DFT results

ordered Mg₀.₅Cd₀.₅S₀.₅Te₀.₅ in P3m1, neutral interstitial oxygen atom (Oᵢ), periodic cell with 36 atoms / DFT (PBEsol) / largest displacement magnitude among host-lattice atoms 0.706 Å
Hf₂TaSe₃Te₃ in P3m1, neutral tellurium self-interstitial (Teᵢ), periodic cell with 36 atoms / r2SCAN+D3(BJ) / largest displacement magnitude among host-lattice atoms 1.288 Å
palladinite (PdO), neutral interstitial hydrogen atom (Hᵢ), periodic cell with 32 atoms / DFT (r2SCAN) / largest displacement magnitude among host-lattice atoms 0.097 Å
Pt5NiGe3 in Cm, neutral Pt-on-Ge antisite (next to 1 Ni and 8 Pt), 27-atom cell / DFT (r2SCAN) (remark: doubtful: a reported test of magnetic order or of stability may not show what is said of it) / largest displacement magnitude among host-lattice atoms 1.187 Å
BaMgGa3 in I-4m2, neutral B interstitial, 25-atom cell / DFT (r2SCAN) / largest displacement magnitude among host-lattice atoms 0.693 Å
Ca₂ScPt₇P₃ in I4̄m2, neutral interstitial neon atom (Neᵢ), periodic cell with 26 atoms / DFT (r2SCAN) / largest displacement magnitude among host-lattice atoms 0.237 Å
SnGeSiO₆ in P312, neutral oxygen self-interstitial (Oᵢ), periodic cell with 27 atoms / DFT (r2SCAN) / largest displacement magnitude among host-lattice atoms 0.701 Å
ordered In₀.₅Ga₀.₅BN₂ in I4̄2m, neutral nitrogen-site vacancy (VN), periodic cell with 32 atoms / DFT (r2SCAN) / largest displacement magnitude among host-lattice atoms 0.454 Å
W₂IrPt in P4/mmm, neutral interstitial boron atom (Bᵢ), periodic cell with 36 atoms / DFT (r2SCAN) / largest displacement magnitude among host-lattice atoms 0.155 Å
ScCr₂AlO₆ in R3, neutral interstitial lithium atom (Liᵢ), periodic cell with 40 atoms / DFT (r2SCAN) / largest displacement magnitude among host-lattice atoms 0.215 Å
Nb₁₃W₃ in Amm2, neutral niobium-site vacancy (VNb) (site 3 of 7), periodic cell with 32 atoms / DFT (r2SCAN) / largest displacement magnitude among host-lattice atoms 0.126 Å
Mg₆TiO₈ in Fm3̄m, neutral interstitial hydrogen atom (Hᵢ), periodic cell with 30 atoms / DFT (r2SCAN) / largest displacement magnitude among host-lattice atoms 0.268 Å